Compound, Space group, Functional, "Phonon-limited resistivity at 300 K, with spin-orbit coupling [μΩ cm]", "Mean free path of electrons at 300 K, with spin-orbit coupling [nm]"
rhombohedral SbPo2Te2, R-3m, "phonons alone in PBEsol, at 300 K, with spin-orbit coupling", 35.86, 4.6
hexagonal HgTi5B8, P-6m2, "phonons alone in PBEsol, at 300 K, with spin-orbit coupling", 12.37, 20.8
cubic InRh2Sc, Fm-3m, "phonons alone in PBEsol, at 300 K, with spin-orbit coupling", 9.13, 38.5